Calculated properties

With r2SCAN meta-GGA, we obtain for YScFe10 (space group Pmmm) an Y 4d PDOS per atom integrated over occupied states of 2.3, a centroid of the occupied Y 4d PDOS (E_F = 0) of -2.18 eV, a Sc 3d PDOS per atom integrated over occupied states of 1.9, a centroid of the occupied Sc 3d PDOS (E_F = 0) of -1.83 eV, a Fe 3d PDOS per atom integrated over occupied states of 6.8 and a centroid of the occupied Fe 3d PDOS (E_F = 0) of -2.34 eV.
With r2SCAN meta-GGA, we obtain for Ca3Mg2Ni7 (space group R-3m) a bulk elastic modulus of 88 GPa.
With HSE06 hybrid DFT, we obtain for BeSnN2 (space group Pna21) a calculated E_g (direct) of 2.56 eV, a calculated SOC-corrected band gap of 2.56 eV and a calculated direct band gap with SOC of 2.56 eV.
Calculations on SbAsO4 (space group C2/c) with r2SCAN meta-GGA yield an energy separation ΔE to the next valence band of 0.07 eV.
With r2SCAN meta-GGA, we obtain for HfTaFeCo (space group F-43m) a mean atomic volume of 15.0 A^3/atom.
Calculations on Ba2AgGa3 (space group Fmmm) with r2SCAN meta-GGA yield an average Bader charge of Ba of 1.24 e, an average Bader charge of Ag of -0.69 e and an average Bader charge of Ga of -0.60 e.
Calculations on Ba2BeNpS5 (space group Cmc21) with r²SCAN+rVV10 yield a centroid of the occupied S 3p PDOS (E_VBM = 0) of -1.83 eV.
Calculations on Y6In5Al (space group Cmmm) with r2SCAN meta-GGA yield a L* value of 82, an a* of 1, a yellowness (b*) of -2 and a CIELAB chroma of 2.